Calculated properties

Within PBEsol + dilute-defect thermodynamics, an added Ru atom in Ru2Si (Pnma) (having taken the site of one Si, which it pushed off) (remark: not checked against measurements; may depend on the cell's size) is found to have an effective E_f of the defect in stoichiometric material at low T of 3.75 eV. Within r2SCAN+rVV10//rev-vdW-DF2, Cu(hfac)2 adsorbed on Al/Cu-terminated θ-CuAl2(101) (hfac: hexafluoroacetylacetonate) (remark: the same calculation in rev-vdW-DF2 missed its lab check; a bond is so stretched that an adsorbate may be little more than its pieces; some starts fell apart, so it may be short-lived) is found to have a chemisorption or physisorption energy (negative if bound) of -4.08 eV and a formation energy with Cu(s), H2O(g), CH4(g), HF(g) and H2(g) as reference species of 17.83 eV. Within r2SCAN+rVV10, the reaction O-H* + ZrCp(NMe2)3 → O-Zr(C5H5)(NMe2)2* + HNMe2 (first ligand exchange) on amorphous InGaZnO4 with 6.9 OH per nm² (1.16 nm² cell) (remark: one patch of a glass that a learned potential made) is found to have a pre-reaction HOMO level of the slab relative to E_vac of -5.87 eV, a position of the initial slab's lowest empty electronic state relative to E_vac of -4.00 eV, a change in the supercell dipole moment along the outward surface normal from the pre-reaction surface to the TS of 0.35 e Å and a Hirshfeld charge on the reacting O atom in the transition state of -0.37 e. The point defect P_Ga in corundum-type gallium oxide (charge state +2) was studied in PBEsol (partly with r2SCAN force constants) + T-matrix (remark: not checked against measurements; the defect's scattering is probably a little low; a charged defect's resonance can depend on the cell's size), where its lowest resonant phonon-scattering frequency, sharp or broad, from the scattering phase shifts equals 3.3 THz. MoBr4/Si3H8 thermal ALD of MoSi2 on Mo/Si-terminated tetragonal MoSi2(110) (doses: 10 Pa for 2 s then 100 Pa for 10 s, with 5 s purges) was studied in a mean-field microkinetic model on r2SCAN+rVV10//rev-vdW-DF2 (worse than guessing on published processes) (remark: this model missed its lab check; growth from the precursor alone may be false; no growth of MoSi2; that may be false, as this functional puts deposition too far uphill), where its net growth per cycle (GPC) of Mo at 100 °C equals 0.00 atoms/nm², its net growth per cycle (GPC) of Si at 100 °C equals 0.00 atoms/nm², its net growth per cycle (GPC) of Mo at 200 °C equals 0.00 atoms/nm², its net growth per cycle (GPC) of Si at 200 °C equals 0.00 atoms/nm², its net growth per cycle (GPC) of Mo at 300 °C equals 0.00 atoms/nm² and its net growth per cycle (GPC) of Si at 300 °C equals 0.00 atoms/nm². Within DFT (LDA), perovskite (BaZrO3)_8 containing 1 Ba-site La and 1 O-site N (lowest-energy configuration found, zero stress, space group P1, pseudocubic axes with a ≤ b ≤ c) (remark: not checked against measurements; functionals disagree on whether it's polar; the cell is polar, so this may be a frozen ferroelectric's response; includes local shifts around the defects) is found to have a formal-charge ionic polarization of 5.7 μC/cm². Within r2SCAN molecular dynamics, the recoil ejection of SiCl3 from the surface of α-quartz SiO2(0001) with 9.7 geminal silanols per nm², then modified (OH replaced by Cl: 9.7 per nm²) (kick along the outward normal to the group SiCl3 as a whole, which has 1 Si-O bond to the surface and whose Si lies 1.94 Å below the highest atom, 1.44 nm² cell at 0 K, one trajectory after a recoil of 15.58 eV) is found to have an outward normal displacement Δz of SiCl3 at 12.5 fs of 0.58 Å, an outward normal displacement Δz of SiCl3 at 24.04 fs of 1.07 Å, an outward normal displacement Δz of SiCl3 at 36.37 fs of 1.53 Å, an outward normal displacement Δz of SiCl3 at 52.99 fs of 2.04 Å, an outward normal displacement Δz of SiCl3 at 72.79 fs of 2.51 Å and an outward normal displacement Δz of SiCl3 at 111.79 fs of 3.00 Å. The point defect Co_Zr in monoclinic zirconia (P2_1/c, No. 14) (charge -1, spin 2, about C1 symmetry, nucleus: Zr with 7 O at 2.05 to 2.29 Å, 3.82 Å from the atom with the most spin) was studied in DD-PBE0 on HSE06 geometries (remark: not checked against measurements), where its CQ(⁹¹Zr) equals -26.3 MHz. N_i–Y_Al in aluminum nitride (charge +2, spin 1/2, about C1 symmetry, nucleus: Al with 4 N at 1.82 to 1.96 Å, 2.79 Å from the atom with the most spin) was studied in DD-PBE0 on HSE06 geometries, where its ²⁷Al CQ equals 19.6 MHz and its Voronoi spin population of the atom equals 0.028 electrons. a free-standing (-111) film of 6 cation layers cut from monoclinic (P21/c) HfO2 (bare, doped with 2 Y for Hf and 1 O vacancy per 44 Å² cell, dopants in the outermost cation layer) was studied in LDA on r2SCAN+rVV10 geometries (remark: the same calculation in r2SCAN+rVV10 missed its lab check), where its E_seg (vs. film center, negative = favorable) equals -1.164 eV per Y. One impact of a neutral 25 eV Ar atom on hydroxylated monoclinic HfO2(-111), with 2.3 terminal OH and 2.3 bridging OH per nm², after adding 6.1 HF per nm² (perpendicular incidence, target point 0.1 Å from the highest Hf, line 1.56 Å from H lying 0.9 Å above the top and 1.62 Å from H lying 0.8 Å above the top, substrate at 0 K) was studied in DFT (r2SCAN) (remark: not checked against measurements; a longer run might end differently; one trajectory, not a mean), where its net energy change of the relaxed slab plus any departed species at rest, relative to the pristine slab and the free projectile equals 4.16 eV. SiH3 adsorbed on Ni/Si-terminated NiSi(111) precovered with 1.9 dmap per nm² (1.54 nm² cell, dmap: 1-dimethylamino-2-propoxide) was studied in rev-vdW-DF2 (remark: the layer has a lower arrangement that the search missed), where its adsorbate net charge from Bader charge analysis equals -0.13 e, its adsorption-induced work function change equals 0.11 eV and its upper end of the adsorbate's harmonic vibrational spectrum equals 2107 1/cm. Within DFT (r2SCAN), MgZnO2 in space group Pmc2₁ with 3.12% Ge substitution on the Zn sublattice, 6.6×10²⁰ cm⁻³ (ordered alloy, neutral dopants (periodic supercell), pristine r2SCAN lattice, site symmetry Cs, spin-orbit coupling excluded) (remark: not checked against measurements; another form is close in energy, and other methods may prefer it; the conduction band edge is ill-defined) is found to have an energy shift on doping of the lowest component of the split conduction band minimum of -1.171 eV, a spectral weight of the lowest level of the split conduction band edge of 19 %, a shift of the second-lowest split CBM level upon doping of 0.232 eV and a spectral weight of the second-lowest CBM-derived level of 78 %. Within DFT (r2SCAN), an added In atom in a-LaAlO3 (in charge state +3, mean value across supercells) (remark: a learned potential made the glass) is found to have a Q_Bader(In) at the initial minimum of the migration path of 1.90 e, a total spin moment at the initial state (IS) of the hop of 0.0 Bohr magnetons, a nearest-neighbour distance of In in the initial state of migration of 2.06 Å and an initial-state strain energy of the glass matrix for migration of 5.78 eV. Within RPBE on rescaled r2SCAN geometries, (111) cleavage through a layer of substitutional Ti on Rh sites in rhodium (Fm-3m, No. 225) (titanium sheet concentration 4.0/nm², equivalent to 1 in every 4 primitive planar cells, neutral supercell, split at an interlayer distance of 2.19 Å) (remark: not checked against measurements; may be of another magnetic state) is found to have a change in the work of rigid separation from the pure host value, per titanium atom of 0.45 eV, a maximum traction under rigid separation (estimated at the r2SCAN peak-traction opening) of 30.2 GPa and a peak traction change Δσ_max/σ_max,0 relative to the pure crystal (estimated at the r²SCAN peak opening) of 1.4 %. Within HSE06+D3(BJ), H_i near the a-HfO2/1L-MoS2 interface (interface 2, 0.4 Å deep in monolayer MoS2, binds 1 O when in charge state +1 and 1 Hf when in charge state -1) (remark: one site in one model; one charge is only metastable; this method missed its lab check) is found to have a defect level (+1/0) above the valence band edge of monolayer MoS2 of 4.26 eV, a (+1/0) charge transition level relative to the monolayer MoS2 CBM, measured downward of -2.14 eV, a trap energy ET − EV for the +1/0 transition, with respect to the a-HfO2 valence band of 5.18 eV, a conduction band minimum of amorphous HfO2 minus the (+1/0) charge transition level of 0.38 eV, a defect level (+1/-1) above the valence band edge of monolayer MoS2 of 3.01 eV and a (+1/-1) charge transition level relative to the monolayer MoS2 CBM, measured downward of -0.89 eV. Within r2SCAN on r2SCAN+rVV10 geometries, the reaction Al-O + H2 → Al-H + H-O of one molecule with one Al-O bond in non-crystalline HfAl2O5 (for one 1.8 Å Al–O bond chosen for its low-energy transition state, attacked Al coordinated by 4 O, leaving O by 3 Al, Al–O–Al angles 120° and 131° to that bond) (remark: the same calculation in r2SCAN+rVV10 missed its lab check on reaction energies; a learned potential made the glass; other bonds change too; the search is unsure in glasses with a metal; includes a lasting rearrangement of the glass) is found to have a ΔrE relative to the infinitely separated molecule and glass, negative if exoergic of 0.74 eV. Within transition-state theory on rev-vdW-DF2//r2SCAN+rVV10, the reaction SiH2Cl2(g) → SiHCl2* + H* (dissociative adsorption; SiHCl2 goes to the Sn atom and H to the Ge atom) at the two atoms of one dimer (bare Ge and bare Sn) on otherwise hydrogen-terminated Ge(001) 2x1 surface (slab model with a 2.56 nm² lateral cell) (remark: r2SCAN+rVV10 missed its lab check on barriers; one fragment hasn't reached its own site; the saddle may be that of another motion) is found to have a log10 of the gas-surface reaction rate in s⁻¹ per free site at a reactant gas pressure of 1 Torr and 300 °C of -0.3, a log10 of the gas-surface reaction rate in s⁻¹ per free site at a reactant gas pressure of 1 Torr and 400 °C of 0.0, a log10 of the gas-surface reaction rate in s⁻¹ per free site at a reactant gas pressure of 1 Torr and 500 °C of 0.3, a lg(k/s⁻¹), intermediate → TS, at 300 °C of 8.2, a lg(k/s⁻¹), intermediate → TS, at 400 °C of 8.9 and a lg(k/s⁻¹), intermediate → TS, at 500 °C of 9.4. an extra Co atom in amorphous Zr2Al2O7 (charge +3, mean over cells' lowest sites) was studied in DFT (r2SCAN) (remark: a learned potential made the glass), where its Bader charge of Co equals 1.54 e and its M_tot equals 2 Bohr magnetons. Within r2SCAN+rVV10, a gain peak (mostly the C-C stretch of CH bonded to two C and Ru; the 2nd highest in wavenumber of 3 such) in the infrared difference spectrum (after less before, reacting groups only, field normal to the surface, 20 cm-1 line width) of the step RuCp2 → C10H9Ru* + H* (RuCp2 dissociates at a C-H bond of a ring) on Ru(0001) (clean) (computational cell 1.0 nm² in area) (remark: such values missed their lab check in r2SCAN+rVV10; the product may have lower forms) is found to have a ν̃_harm of 1124 1/cm. Ni(CH2CHCH2) adsorbed on Si-terminated NiSi2(111) precovered with 15.6 Ni per nm² (1.15 nm² cell) was studied in rev-vdW-DF2, where its nearest-neighbor distance from adsorbate Ni to surface Ni equals 2.33 Å, its shortest interfacial Ni–Si bond, adsorbate Ni to surface Si equals 2.50 Å, its shortest interfacial C–Ni bond, adsorbate C to surface Ni equals 2.05 Å, its longest Ni-C bond length in the adsorbate equals 2.03 Å, its longest C-H bond length in the adsorbate equals 1.10 Å and its maximum C-C bond length within the adsorbate equals 1.45 Å. An O atom (neighbours Ga at 1.79 Å (which has 4 O), In at 2.04 Å (5 O), In at 2.27 Å (4 O); 3.27 Å from the defect) at an O vacancy (charge 0; the missing O was bonded to 2 In and 1 Ga; nearest metals In at 1.7 Å, In at 1.9 Å, Ga at 2.0 Å, In at 3.6 Å and In at 3.8 Å) in amorphous indium gallium oxide with an atomic In:Ga ratio of 2:1 was studied in r2SCAN ΔSCF (remark: not checked against measurements; a learned potential made the glass), where its O 1s chemical shift in binding energy, referenced to the average of all O sites in the defect-free film equals -0.53 eV. H_i–F_O in zircon-type hafnium silicate (charge +1, spin 1/2, about C1 symmetry, nucleus: F with 1 Si at 1.70 Å and 2 Hf at 2.28 to 2.60 Å, part of the defect, 2.01 Å from the atom with the most spin) was studied in hybrid DFT (HSE06) (remark: this charge is never the stable one; in a test radical the isotropic part was over 25% off the all-electron value), where its principal value of A(¹⁹F) with the smallest magnitude equals 289 MHz, its middle-magnitude ¹⁹F HFC tensor principal component equals 291 MHz, its principal value of A(¹⁹F) with the largest magnitude equals 636 MHz and its core-polarisation correction to a_iso(¹⁹F) equals -73.1 MHz. The reaction NH3 → NH2* + H* (dissociative adsorption) on pristine InP(110) surface (slab model with a 1.47 nm² lateral cell) was studied in r2SCAN+rVV10, where its interatomic distance of the newly created H-P bond in the reaction product equals 1.42 Å and its interatomic distance of the newly created N-In bond in the reaction product equals 2.22 Å. wurtzite ZnO with Li on 16.7% of the cation sites and In on 16.7% of the cation sites (stress-free, one quasi-random Zn32Li8In8O48 cell, uniform polarization reversal through the layered hexagonal structure) was studied in HSE06 on r2SCAN+rVV10 geometries, where its calculated E_gap (at the transition state) equals 1.72 eV. Within PBEsol ΔSCF on r2SCAN+rVV10 geometries, a surface O atom (bonded to 3 Al; 3.7 Å below the adsorbate-free surface's top heavy atom) beside intact adsorbed AlMe2(OiPr) on amorphous Al2O3 with a surface fluorine density of 7.2 nm⁻² (coverage = 0.90/nm2) (remark: its lab check passed, but had no case like this; one small patch, and a learned potential made the glass; the surface is metastable, as it has a lower form; a bond of the surface opens) is found to have an O 1s BE (vs. E_vac of the adsorbate-free surface, one-point calibration to experiment) of 537.51 eV and an O 1s binding energy shift relative to the substrate peak of -0.23 eV. Si_N–Hf_Si in β-silicon nitride (charge -2, spin 1/2, on the N site with 3 Si at a mean 1.74 Å, about C1 symmetry, nucleus: N with 3 Si at 1.70 to 1.83 Å, 2.73 Å from the atom with the most spin) was studied in DD-PBE0 on HSE06 geometries, where its isotropic ¹⁴N hfcc equals 2.56 MHz, its dipolar hyperfine coupling T of ¹⁴N (A∥ = A_iso + 2T) equals 1.42 MHz, its ¹⁴N nuclear quadrupole coupling constant equals -2.30 MHz and its Voronoi spin population of the atom equals 0.027 electrons. Within hybrid DFT (HSE06), an O vacancy with one H 2.6 Å away (charge 0; as H on metal; the missing O was bonded to 3 In and 1 Zn; the metals nearest to the vacant site are In at 1.8 Å, Zn at 1.9 Å, In at 2.2 Å, In at 2.7 Å and In at 3.4 Å) in amorphous indium zinc oxide with an atomic In:Zn ratio of 2:1 (remark: not checked against measurements; a learned potential made the glass; the structure isn't a minimum in HSE06; it may ionize in a larger cell) is found to have an energy above the average of the two neighbouring charge states (positive values indicate a form that is never stable) of 1.26 eV. Mg on B's site next to interstitial H in BN (F-43m) (charge -2, Cs symmetry) was studied in HSE06 at r2SCAN's lattice, where its d(H–B) at the defect equals 1.158 Å. The point defect Cr_Zr in zirconium diboride (P6/mmm, No. 191) was studied in RPBE on r2SCAN geometries (remark: not checked against measurements; may not be converged with the cell's size), where its Cr impurity formation energy, referenced to bulk Cr and bulk Zr equals 3.23 eV. Within HISS, the point defect v_Mg in magnesium oxide (net spin moment: 2 μB for charge 0, 1 μB for charge -1) (remark: the carrier changes its orbital on the way; from an extrapolated curve; such barriers missed their lab check, and real ones can be far lower) is found to have a height of the crossing point above the initial-state minimum in the configuration coordinate diagram, hole capture at q = -1 of 0.01 eV. The point defect Te_O in zinc oxide (charge +1, spin 1/2, about C1 symmetry, nucleus: O with 4 Zn at 1.95 to 1.99 Å, 3.42 Å from the atom with the most spin) was studied in hybrid DFT (HSE06), where its ¹⁷O HFC principal value Aii (lowest in magnitude) equals -6.01 MHz, its ¹⁷O principal hyperfine coupling constant (middle by magnitude) equals -6.05 MHz, its principal component of A(¹⁷O) with the largest absolute value equals -23.4 MHz and its A_iso^core(¹⁷O) equals 4.85 MHz.